Simulation summary

| Crystal | Symmetry | Case | Method | Remark | Result |
|---|---|---|---|---|---|
| MoVSeTe3 | C2/m | sheet, 2 layers | rVV10 | - | density of states N(E) averaged over approximately E_F ± 0.2 eV 0.698 states/eV per atom |
| BaCuSnSb | Cmcm | - | HISS | - | density of states N(E) averaged over approximately E_F ± 0.2 eV 0.293 states/eV per atom |
| Zr4AuAs | P4/mcc | (101) surface, 6.3 Å film | DFT (LDA) | - | density of states N(E) averaged over approximately E_F ± 0.2 eV 1.246 states/eV per atom |
| Ru₃Ir₂NiAl₂(110) surface | P4/mmm | 5.8 Å film | DFT (PBEsol) | - | density of states N(E) averaged over approximately E_F ± 0.2 eV 1.085 states/eV per atom |
| PdNi₂Sn₄ | C2/m | - | DFT (PBEsol) | - | density of states N(E) averaged over approximately E_F ± 0.2 eV 0.378 states/eV per atom |
| GdGa2 | P6/mmm | (11-20) surface, 4.2 Å film | DFT (r2SCAN) | - | density of states N(E) averaged over approximately E_F ± 0.2 eV 0.871 states/eV per atom; electron spin polarization in an energy window around E_F -1.54 %; max. atomic spin moment m_s 6.945 Bohr magnetons |
| CaAuBi₂ | I4/mmm | - | DFT (PBEsol) | - | density of states N(E) averaged over approximately E_F ± 0.2 eV 0.529 states/eV per atom; polycrystalline shear modulus in the Voigt-Reuss-Hill approximation 13.49 GPa; Young's modulus E in the Hill approximation 37.48 GPa; c11 75.03 GPa; c12 45.42 GPa; c13 49.02 GPa |
| Pd₄AuIn(010) surface | C2/m | 7.8 Å film | hybrid DFT (HSE06) | doubtful | density of states N(E) averaged over approximately E_F ± 0.2 eV 0.338 states/eV per atom |